Within PBEsol ΔSCF on r2SCAN+rVV10 geometries, a surface Ga atom (bonded to 3 As, and to O of the adsorbate; 0.4 Å below the adsorbate-free surface's top heavy atom) beside intact adsorbed hexafluoroacetylacetone (enol) on clean GaAs(110) surface (areal coverage of 0.74 per square nanometer) (remark: its lab check passed, but had no case like this) is found to have a Ga 2p3/2 BE shift from the substrate signal of 0.01 eV.
Within PBEsol ΔSCF on r2SCAN+rVV10 geometries, a Ga atom (in C4H10GaO3; bonded to 2 C, and to O of the surface) of the adsorbed product of the step O-GaEt2* + O3 → O-GaEt(CH2CH2-OOOH)* (earlier: GaEt3 binds at O-H and loses Et as C2H6) on α-cristobalite SiO2(101) with 4.9 single silanols per nm² (coverage 0.61 per nm²) (remark: not checked against measurements; the product may have lower forms) is found to have a gallium 2p3/2 core-level binding-energy shift relative to gas-phase TEG Ga bonded to 3 C of 0.04 eV.